Computed values

Calculations on HfW2TiO8 [Pmmm] (-2.4% biaxial strain in the (010) plane, other dimensions held) with DFT (r2SCAN) yield a mean distance to the nearest neighbour of 1.970 Å, a shortest distance from O to its first shell of neighbours of 1.951 Å and a longest distance from O to its first shell of neighbours of 2.019 Å.
With revTPSS, we obtain for TaVCN [R3m, rhombohedral] a density of states within about 0.2 eV of the Fermi level of 0.421 states/eV per atom and a mean Fermi velocity of 4.747 10⁵ m/s.
With DFT (r2SCAN), we obtain for V4C3N [Pm-3m, cubic] an energy of formation of -0.7 eV per atom.
With rev-vdW-DF2, we obtain for ScBN2 [P3m1, trigonal] a density of 3.753 g/cm³, a mean distance to the nearest neighbour of 1.820 Å, a lattice constant a of 2.937 Å, a lattice constant c of 9.926 Å and a mean distance from the Sc site to its first shell of neighbours of 1.998 Å.
With DFT (LDA), we obtain for Ge2Ga2Te5 [P-3m1, trigonal] an energy of formation of -0.1 eV per atom.
Calculations on Ge7C [P3m1, trigonal] (shear strain of +4.5% between the [0001] and [1-100] directions) with DFT-PBEsol yield a mean distance to the nearest neighbour of 2.277 Å, a shortest distance from C to its first shell of neighbours of 1.991 Å and a longest distance from C to its first shell of neighbours of 2.015 Å.
Calculations on ZnSiN2 [P3m1] with DFT-PBE yield an elastic constant C13 of 76.81 GPa, an elastic constant C33 of 367.4 GPa and an elastic constant C44 of 72.18 GPa.
Calculations on Na3AgO [Pm-3m, cubic] (-2.4% isotropic strain within the (001) plane) with DFT (r2SCAN) (remark: doubtful: the result may have an error that comes from the set-up or the analysis) yield a lowest optical phonon at the zone centre (negative if imaginary) of 97.45 cm⁻¹.
With PBEsol+D3(BJ), we obtain for Al [Fm-3m, cubic] a transverse speed of sound in a polycrystal of 3.665 km/s and an elastic Debye temperature of 488.6 K. Experiment gives it a transverse speed of sound of 3.08 km/s (293 K, isotropic solid) and a Debye temperature of 385 K (calorimetric, fit at T near theta/2).
With PBE+D3(BJ), we obtain for ZrPtS4 [P2/c, monoclinic] (at p = 4 GPa) a mean electron mass of 0.94 electron masses.
With r2SCAN+D3(BJ), we obtain for ordered Mg0.6Zn0.4O [R-3m, rhombohedral] (uniaxially strained by +3% along [0001]) an energy relative to the unstrained cell of 8.370 meV/atom and a uniaxial stress, positive in tension of 9.562 GPa.
Calculations on ZrMoN2 [P-6m2, hexagonal] (+2% isotropic strain within the (10-10) plane) with DFT (r2SCAN) yield a volume of 11 Å³ per atom.